Computed values

At the r²SCAN level, FeGe2F6 [P-1, #2] (-3% biaxial strain in the (001) plane) shows a theoretical electronic band gap of 1.17 eV.